Relaxed structures from a DFT study of interstitial O near the interface of amorphous Al2O3 on β-Ga2O3(-201)

They can include metastable forms and reference structures, such as a clean host or a free molecule. Learned potentials proposed many of the starting structures, and made any amorphous part.

A periodic cell (Al96Ga120O325, charge -1, net moment 1 μB), relaxed in HSE06:
541
Lattice="10.9108 10.5813 0 -10.2616 10.5813 0 0 0 25.3893" pbc="T T T"
Al 0.458 9.937 0.018
Al 0.789 20.507 0.017
Ga -4.617 8.682 0.114
Ga 5.971 8.681 0.106
Ga 3.672 6.654 0.211
Ga 4.008 17.225 0.224
Ga -0.389 12.838 0.342
Ga -0.712 2.237 0.353
Ga 1.682 4.231 0.435
Ga -2.432 10.73 0.417
Ga 8.153 10.722 0.41
Ga 2.024 14.809 0.445
O 3.371 4.851 0.811
O -5.131 6.938 0.768
O 5.445 6.937 0.761
O 3.707 15.427 0.824
O -2.982 9.081 1.02
O 7.621 9.06 0.997
O 0.987 2.66 1.067
O 0.398 5.515 1.056
O -2.188 6.146 1.145
O -5.818 9.951 1.104
O 4.764 9.952 1.081
O 1.309 13.245 1.069
O 0.733 16.086 1.064
O 9.923 11.031 1.161
O -0.674 11.052 1.167
O 6.976 12.019 1.24
O -6.376 12.486 1.24
O 4.21 12.489 1.237
O -4.053 14.597 1.159
O 6.525 14.596 1.159
O -1.859 16.706 1.161
O 2.605 7.691 1.275
O -0.102 8.497 1.3
O -8.731 10.416 1.31
O 1.832 10.423 1.297
O -3.61 12.017 1.262
O 2.948 18.262 1.289
O 0.245 19.053 1.294
O -1.782 3.388 1.384
O -1.444 13.963 1.416
Ga -4.129 5.881 2.014
Ga -3.811 16.462 2.004
Ga 3.215 9.28 2.135
Ga -5.926 14.342 2.082
Ga 4.673 14.336 2.107
Ga 1.036 7.197 2.244
Ga -1.897 8.026 2.171
Ga -7.364 9.266 2.167
Ga -8.183 12.176 2.226
Ga 2.396 12.179 2.212
Ga 1.377 17.756 2.248
Ga -1.558 18.589 2.157
Ga -5.192 11.371 2.42
Ga 5.386 11.39 2.429
Ga -1.203 4.95 2.45
Ga -2.989 13.478 2.483
Ga 7.585 13.484 2.483
Ga -0.876 15.519 2.483
Ga 0.253 10.11 2.615
Ga 0.601 20.676 2.614
O 2.757 3.215 3.145
O 4.932 5.315 3.108
O -3.466 7.369 3.141
O 7.121 7.351 3.119
O 5.265 15.897 3.119
O -0.689 6.724 3.243
O 3.606 10.947 3.249
O 3.08 13.785 3.151
O -2.916 4.667 3.318
O -6.941 10.963 3.299
O -4.756 13.105 3.335
O 5.838 13.101 3.348
O -0.355 17.28 3.257
O 2.074 6.03 3.416
O -6.289 8.176 3.421
O 4.287 8.181 3.391
O 1.471 8.83 3.4
O 9.276 9.42 3.41
O -1.333 9.453 3.441
O 6.484 10.223 3.426
O -2.589 15.21 3.364
O 2.411 16.597 3.432
O 1.828 19.4 3.401
O 0.63 1.073 3.46
O -0.062 3.925 3.535
O -4.127 10.252 3.51
O 0.949 11.654 3.48
O 8.677 12.321 3.529
O -1.931 12.342 3.602
O 0.272 14.499 3.571
Ga 3.781 6.499 3.95
Ga -4.594 8.532 4.022
Ga 5.989 8.529 3.97
Ga 4.118 17.069 3.974
Ga -0.576 2.261 4.122
Ga 1.653 4.36 4.056
Ga 8.139 10.662 4.088
Ga 1.994 14.928 4.085
Ga -2.466 10.681 4.161
Ga -0.249 12.84 4.158
Ga -0.826 6.896 5.118
Ga 3.46 11.09 5.105
Ga -0.485 17.444 5.134
Ga -3.011 4.802 5.171
Ga 1.368 8.948 5.243
Ga -7.057 11.089 5.162
Ga -4.876 13.223 5.199
Ga -2.687 15.339 5.216
Ga 1.734 19.51 5.246
Ga 5.769 13.152 5.277
O 5.191 11.433 5.513
O 7.497 13.673 5.612
O -1.301 5.221 5.684
O 0.855 7.273 5.728
O -7.49 9.409 5.737
O 3.054 9.415 5.722
O -5.354 11.531 5.711
O -3.178 13.653 5.748
O -0.977 15.767 5.721
O 1.201 17.833 5.727
O 1.507 4.488 5.918
O 3.673 6.6 5.855
O -4.707 8.696 5.905
O 5.869 8.674 5.855
O 8.05 10.77 5.909
O 1.854 15.044 5.949
O 4.015 17.156 5.878
O -0.682 2.393 5.959
O -4.16 5.953 5.969
O -1.967 8.051 5.964
O 0.214 10.162 6
O -2.565 10.832 6
O -8.182 12.286 5.967
O 2.404 12.284 5.999
O -0.375 12.961 6.005
O -6.027 14.414 5.95
O 4.603 14.369 5.987
O -3.838 16.527 5.957
O -1.635 18.604 5.954
O 0.568 20.724 5.958
Ga 6.225 10.418 6.824
Ga 4.858 5.38 6.944
Ga 4.083 8.346 6.933
Ga 9.244 9.595 6.948
Ga 0.501 1.129 6.971
Ga 2.68 3.247 6.977
Ga -0.279 4.153 6.952
Ga 1.902 6.232 6.953
Ga -3.521 7.475 6.982
Ga 7.063 7.485 6.957
Ga -6.475 8.334 6.952
Ga -1.348 9.585 7
Ga -4.324 10.474 6.976
Ga 0.842 11.712 7.008
Ga -2.146 12.605 7.018
Ga 8.438 12.622 6.969
Ga 3.059 13.807 7.022
Ga 0.053 14.714 6.993
Ga 5.211 15.922 6.98
Ga 2.247 16.797 6.964
O 6.62 12.155 7.43
O -1.823 3.609 7.941
O 2.52 7.782 7.946
O 4.707 9.892 7.928
O 9.659 11.358 7.927
O 2.847 18.366 7.947
O 0.931 2.917 7.983
O 3.111 5.029 7.981
O 0.354 5.67 7.989
O -5.303 7.119 7.992
O 5.275 7.129 7.966
O -3.122 9.229 7.999
O 7.436 9.259 7.96
O -5.867 9.892 7.972
O -0.941 11.359 8.013
O -3.712 12.026 7.999
O 1.258 13.479 8.011
O -1.525 14.156 8.005
O 3.444 15.599 8.007
O 0.676 16.244 7.995
O -2.493 6.411 8.242
O -0.309 8.521 8.232
O -8.706 10.641 8.197
O 1.884 10.643 8.234
O -6.527 12.769 8.204
O -4.36 14.898 8.21
O -2.173 17.004 8.215
O 0.009 19.106 8.199
O 4.098 12.776 8.291
O 6.245 14.883 8.255
Ga -2.979 4.728 8.832
Ga -0.801 6.844 8.802
Ga 1.389 8.963 8.781
Ga -7.02 11.088 8.755
Ga 3.591 11.088 8.774
Ga -4.852 13.226 8.787
Ga 5.866 13.157 8.845
Ga -2.678 15.342 8.8
Ga -0.48 17.438 8.782
Ga 1.698 19.553 8.761
O 7.637 12.383 9.3
Ga 5.172 7.256 9.839
Ga 7.323 9.394 9.831
Ga 9.388 11.564 9.81
Ga 0.77 3.046 9.851
Ga 2.982 5.149 9.853
Ga -5.414 7.245 9.862
Ga -3.241 9.365 9.862
Ga -1.065 11.492 9.87
Ga 1.12 13.625 9.87
Ga 3.32 15.724 9.881
O 0.25 1.363 10.344
O 2.483 3.471 10.39
O 4.675 5.586 10.421
O -3.723 7.688 10.425
O 6.86 7.698 10.4
O -1.55 9.81 10.417
O 9.013 9.833 10.379
O 0.629 11.94 10.412
O 2.807 14.057 10.435
O 5.003 16.166 10.459
O -6.582 8.437 10.627
O 4.006 8.432 10.626
O 1.259 9.084 10.641
O -4.404 10.572 10.617
O -7.151 11.226 10.613
O 3.441 11.201 10.641
O -2.224 12.693 10.637
O -4.965 13.354 10.649
O -0.046 14.821 10.636
O -0.595 17.58 10.648
O 1.568 19.684 10.622
O -0.359 4.242 10.68
O -3.085 4.864 10.706
O 1.839 6.341 10.668
O -0.909 6.987 10.672
O 6.161 10.55 10.67
O 5.612 13.352 10.74
O -2.788 15.476 10.665
O 2.159 16.921 10.675
O 8.593 12.577 11.199
Ga -5.966 9.993 11.622
Ga -8.963 10.895 11.591
Ga 1.683 10.864 11.629
Ga -3.785 12.111 11.645
Ga -6.737 12.998 11.648
Ga -0.205 19.364 11.64
Ga 0.281 5.771 11.696
Ga -2.703 6.637 11.713
Ga 2.46 7.873 11.666
Ga -0.502 8.736 11.669
Ga 4.629 9.973 11.657
Ga 6.791 12.093 11.712
Ga 3.863 13.001 11.688
Ga -1.596 14.245 11.657
Ga -4.562 15.115 11.701
Ga 0.576 16.363 11.678
Ga -2.375 17.227 11.691
Ga 2.762 18.472 11.664
Ga -1.884 3.726 11.818
Ga 6.02 15.103 11.756
O 0.114 10.294 12.621
O 10.653 10.347 12.598
O -8.289 12.407 12.612
O 2.297 12.398 12.638
O -1.746 18.766 12.645
O -4.276 6.102 12.698
O -2.07 8.189 12.657
O -7.738 9.637 12.654
O 2.87 9.605 12.683
O -5.537 11.766 12.71
O -3.334 13.887 12.734
O -6.134 14.546 12.652
O 4.421 14.564 12.695
O -3.941 16.656 12.688
O -1.471 5.449 12.815
O 0.683 7.538 12.794
O -4.921 8.932 12.839
O -2.748 11.036 12.839
O 5.03 11.756 12.761
O -0.557 13.167 12.836
O 7.221 13.96 12.841
O -1.151 16.01 12.766
O 0.991 18.151 12.774
O 1.323 4.702 12.876
O 5.667 8.901 12.868
O 1.596 15.28 12.869
O -0.833 2.7 13.047
O 3.466 6.853 12.959
O 7.753 11.02 12.982
O 3.765 17.451 12.968
Ga -1.048 11.487 13.345
Ga 9.476 11.573 13.281
Ga -3.233 9.362 13.411
Ga 1.138 13.592 13.388
Ga 0.889 3.026 13.459
Ga 2.988 5.161 13.467
Ga -5.442 7.29 13.467
Ga 5.162 7.261 13.479
Ga 7.355 9.32 13.451
Ga 3.264 15.756 13.469
Al -7.809 9.762 14.42
Al 2.793 9.728 14.451
Al -5.591 11.8 14.513
Al -3.37 13.968 14.531
Al -1.461 5.505 14.64
Al 0.56 7.638 14.608
Al 4.985 11.801 14.557
Al 7.178 14 14.612
Al -1.122 16.087 14.588
Al 0.871 18.247 14.586
O -6.15 10.168 14.935
O 4.44 10.159 14.971
O -3.962 12.346 14.995
O 0.183 5.975 15.132
O -8.964 10.863 15.144
O 6.593 12.375 15.071
O -1.712 14.464 15.07
O 0.507 16.58 15.115
O 2.471 18.85 15.147
O -2.075 3.909 15.159
O 2.159 8.234 15.169
O 1.614 10.818 15.152
O -1.179 11.559 15.184
O 9.402 11.591 15.178
O 1.048 13.478 15.215
O -4.585 15.114 15.215
O 0.807 2.98 15.292
O 2.9 5.054 15.275
O -2.583 6.697 15.341
O -5.259 7.399 15.312
O 5.338 7.366 15.325
O -3.328 9.502 15.254
O 7.257 9.47 15.29
O 5.956 15.155 15.263
O 3.174 15.634 15.277
O -2.246 17.262 15.317
O -0.603 8.755 15.403
O -6.719 12.894 15.369
O 3.835 12.901 15.385
O -0.283 19.355 15.394
Al -3.817 16.656 15.928
Al -4.167 6.111 15.961
Al -8.388 12.309 16.037
Al 2.169 12.289 16.011
Al 10.495 10.383 16.146
Al -2.952 11.26 16.108
Al 7.645 11.259 16.11
Al -6.19 14.484 16.108
Al 4.366 14.497 16.124
Al -0.95 2.735 16.229
Al 5.565 9.048 16.185
Al -5.033 9.071 16.157
Al -0.083 10.355 16.166
Al -0.617 13.317 16.204
Al 1.357 5.129 16.445
Al -2.133 8.301 16.429
Al 8.46 8.314 16.437
Al 1.684 15.765 16.453
Al 2.653 18.917 16.947
Al 2.332 8.302 16.973
O 0.104 1.382 17.125
O -4.627 10.713 17.058
O 5.964 10.692 17.084
O 0.429 11.952 17.124
O -2.287 12.846 17.057
O 8.302 12.822 17.112
O -0.12 4.182 17.21
O -1.876 10.207 17.235
O 8.723 10.205 17.233
O 0.232 14.76 17.181
O -3.851 8.078 17.335
O 3.94 9.036 17.27
O -6.646 9.058 17.253
O 1.827 17.39 17.345
O 2.658 4.172 17.436
O -3.668 5.26 17.418
O 1.498 6.774 17.351
O 6.75 8.064 17.352
O -3.328 15.829 17.396
O 1.355 20.053 17.442
O 1.03 9.452 17.455
O 2.92 11.606 17.549
O 2.984 14.796 17.454
O -7.662 11.617 17.563
O -1.286 7.199 17.714
O -5.163 14.108 17.674
O 5.414 14.1 17.692
O -0.951 17.781 17.709
Al -6.174 10.721 17.917
Al 4.408 10.711 17.92
Al -3.282 13.991 18.082
Al 7.29 13.987 18.109
Al -9.2 11.009 18.284
Al 1.394 11 18.283
Al -2.381 5.947 18.372
Al -2.056 16.536 18.36
Al 3.813 4.119 18.731
Al 0.321 7.416 18.688
Al 4.139 14.707 18.747
Al 0.653 18.009 18.691
Al -2.475 11.118 18.814
Al 8.115 11.137 18.805
Al -0.385 4.108 18.933
Al -0.043 14.693 18.911
O -2.135 4.261 19
O -1.793 14.845 18.974
Al -3.964 8.272 19.11
Al 6.631 8.277 19.117
O -3.636 12.5 19.163
O 6.939 12.5 19.186
O 0.102 5.75 19.565
O 2.107 7.909 19.623
O 0.442 16.331 19.557
O 2.426 18.491 19.635
O 4.17 5.564 19.668
O -3.113 6.812 19.726
O -5.668 8.346 19.711
O 4.926 8.343 19.716
O -3.044 9.632 19.701
O 7.549 9.641 19.7
O -5.893 11.027 19.665
O 4.676 11.026 19.669
O 4.496 16.151 19.684
O -2.78 17.389 19.724
O 0.454 2.878 19.869
O -0.283 8.584 19.92
O -1.129 11.265 19.891
O 9.462 11.273 19.887
O 0.776 13.46 19.862
O 0.041 19.171 19.922
O -9.102 10.76 19.953
O 1.479 10.758 19.954
O -6.779 13.523 20.006
O 3.799 13.526 20.014
Al 3.61 7.18 20.116
Al 3.93 17.765 20.127
Al -5.045 12.649 20.277
Al 5.527 12.648 20.285
Al 1.932 3.067 20.821
Al 1.229 9.104 20.84
Al -6.175 9.717 20.794
Al 4.41 9.713 20.795
Al 2.249 13.649 20.824
Al 1.553 19.693 20.843
Al -0.068 1.276 20.902
Al -1.53 9.604 20.86
Al 9.055 9.613 20.858
Al 0.254 11.855 20.901
O -4.456 14.299 20.974
O 6.123 14.301 20.983
Al 5.024 5.297 21.342
Al 0.317 5.819 21.309
Al 0.644 16.399 21.306
Al -2.604 6.495 21.396
Al 5.349 15.882 21.354
Al -2.277 17.076 21.395
O 1.658 4.658 21.669
O 1.981 15.237 21.675
O -1.355 5.236 21.837
O -6.494 6.87 21.809
O 4.091 6.863 21.799
O -7.672 9.429 21.765
O 2.912 9.426 21.763
O -1.028 15.814 21.837
O -1.94 8.03 21.917
O 0.007 10.239 21.915
O -1.615 18.61 21.919
O 0.336 20.823 21.913
O 1.568 1.824 21.956
O 0.904 7.318 21.998
O -4.857 12.056 21.973
O 5.721 12.054 21.978
O 1.882 12.405 21.957
O 1.226 17.894 22.006
O -4.18 6.241 22.081
O 6.404 6.237 22.072
O -5.047 9.323 22.082
O 5.539 9.321 22.082
O -1.095 2.206 22.239
O -0.779 12.787 22.237
O -2.445 10.537 22.324
O 8.144 10.542 22.318
Al -4.104 10.649 22.749
Al 6.485 10.649 22.744
O 4.284 4.407 22.766
Al 5.482 7.645 22.817
Al -5.102 7.65 22.824
Al -4.66 13.714 22.763
Al 5.928 13.713 22.77
O 4.611 14.994 22.779
Al -1.701 3.73 22.902
Al -1.38 14.312 22.901
Al 2.642 4.756 23.167
Al -1.002 11.224 23.211
Al 9.587 11.222 23.213
Al 2.967 15.337 23.172
O -3.396 3.689 23.498
O -3.076 14.276 23.494
Al -7.478 9.407 23.554
Al 3.106 9.41 23.552
Al 1.733 1.716 23.677
Al 0.98 7.372 23.728
Al -1.959 8.301 23.662
Al 2.058 12.297 23.678
Al 1.305 17.945 23.735
Al -1.635 18.87 23.665
O -3.667 7.975 23.981
O 6.916 7.962 23.976
O 2.055 3.405 24.145
O -7.208 11.111 24.101
O 3.378 11.112 24.099
O 2.378 13.986 24.149
O 2.196 6.133 24.207
O -0.719 7.049 24.23
O -6.312 8.163 24.186
O 4.266 8.158 24.178
O 2.524 16.711 24.216
O -0.396 17.612 24.236
O 1.527 8.952 24.254
O 1.858 19.525 24.256
O 0.24 1.018 24.355
O -0.833 4.16 24.395
O -1.172 9.729 24.398
O 9.423 9.717 24.39
O 0.556 11.608 24.353
O -4.995 12.995 24.408
O 5.597 12.989 24.409
O -0.521 14.72 24.41
O -4.393 10.499 24.501
O 6.202 10.492 24.495
O 8.593 12.24 24.672
O -2.007 12.251 24.679
Al -5.774 11.547 25.147
Al -3.447 13.452 25.149
Al 4.821 11.542 25.15
Al 7.145 13.446 25.157
Al -1.001 5.663 25.282
Al -0.668 16.231 25.298
